compound  system  method  remark  quadrupole coupling C_Q of ¹⁷O [MHz]
amorphous InGaZnO₄ quenched at 3 K/ps  O atom (bonded to 2 Ga and 1 Zn; 2.43 Å from the defect) at interstitial H (charge -1; as H on metal; nearest metals In at 1.9 Å, In at 2.0 Å, Ga at 2.7 Å, Ga at 2.8 Å and Zn at 3.0 Å)  HSE06 on r2SCAN geometries  such values missed their lab check; a learned potential made the glass; usually not the lowest form at this charge  4.17